Simulation summary

[DFT (PBE)] NbRuB in P-62m, -3% uniaxial strain along [11-20]: V/N = 12.2 Å³ per atom